1. U$_{4}$BeSi$_{3}$ (Pmm2, No. 25), temperature: 1200: PET-OMat difference between the largest and the smallest expansion along the cell's axes, from 300 K to 1200 K, in dynamics under a universal potential 33.7 10⁻⁶/K